{"compound": "MgGeP2", "space_group": "I-42d", "method": "AFQMC on the volume (against r²SCAN)", "relative change in cell volume on going from DFT to auxiliary-field QMC [%]": -1.0}
{"compound": "chalcopyrite NaPN2", "method": "AFQMC on the volume (against r²SCAN)", "relative change in cell volume on going from DFT to auxiliary-field QMC [%]": -0.5}
{"compound": "Al3 N1 O5 Si1", "space_group": "#1", "method": "AFQMC on the volume (against r²SCAN)", "relative change in cell volume on going from DFT to auxiliary-field QMC [%]": 0.6}
{"compound": "GaAlN2", "space_group": "R-3m", "method": "AFQMC on the volume (against r²SCAN)", "relative change in cell volume on going from DFT to auxiliary-field QMC [%]": 0.8}
{"compound": "F1 K3 Te1", "space_group": "#221", "method": "AFQMC on the volume (against r²SCAN+rVV10)", "relative change in cell volume on going from DFT to auxiliary-field QMC [%]": 0.2}
{"compound": "Al1 Ca2 O6 Sb1", "space_group": "#14", "method": "AFQMC on the volume (against r²SCAN)", "relative change in cell volume on going from DFT to auxiliary-field QMC [%]": 0.1}
{"compound": "Ge1 N4 Ti1 Zn2", "space_group": "#82", "method": "AFQMC on the volume (against r²SCAN)", "relative change in cell volume on going from DFT to auxiliary-field QMC [%]": 1.4}
{"compound": "Ba3TeO6 (barium orthotellurate)", "space_group": "#225", "method": "AFQMC on the volume (against r²SCAN)", "relative change in cell volume on going from DFT to auxiliary-field QMC [%]": -1.0}
{"compound": "hexagonal lithium phosphide", "space_group": "#194", "method": "AFQMC on the volume (against r²SCAN)", "relative change in cell volume on going from DFT to auxiliary-field QMC [%]": -0.7}
{"compound": "B1 barium telluride", "method": "AFQMC on the volume (against r²SCAN+rVV10)", "relative change in cell volume on going from DFT to auxiliary-field QMC [%]": -0.1}
{"compound": "Be1 Li1 Sb1", "space_group": "#216", "method": "AFQMC on the volume (against r²SCAN)", "relative change in cell volume on going from DFT to auxiliary-field QMC [%]": -1.8}
{"compound": "NaCl-type cesium hydride", "method": "AFQMC on the volume (against r²SCAN)", "relative change in cell volume on going from DFT to auxiliary-field QMC [%]": -3.8}
{"compound": "Al1 B4 N1 O6", "space_group": "#216", "method": "AFQMC on the volume (against r²SCAN)", "relative change in cell volume on going from DFT to auxiliary-field QMC [%]": -0.1}
{"compound": "Ba1 N4 Sr1 Ti1 Zr1", "space_group": "#99", "method": "AFQMC on the volume (against r²SCAN)", "relative change in cell volume on going from DFT to auxiliary-field QMC [%]": -0.5}
{"compound": "Na3SbS4", "space_group": "I-43m", "method": "AFQMC on the volume (against r²SCAN+rVV10)", "relative change in cell volume on going from DFT to auxiliary-field QMC [%]": 0.6}
{"compound": "K2NiF4-type calcium orthogermanate", "method": "AFQMC on the volume (against r²SCAN)", "relative change in cell volume on going from DFT to auxiliary-field QMC [%]": 0.5}